Ru(CH3C(O)CC(CH3)O)(acac)2 adsorbed on Al-terminated RuAl(100), acac: acetylacetonate / rev-vdW-DF2 (remark: close to its periodic image, so may depend on the cell's size) / shortest bond from adsorbate Ru to surface Al: 2.73 Å / shortest bond from adsorbate O to surface Al: 1.80 Å / shortest bond from adsorbate C to surface Al: 2.10 Å / longest C-C bond length within the adsorbate: 1.53 Å / longest Ru-O bond length within the adsorbate: 2.15 Å / longest C-O bond length within the adsorbate: 1.48 Å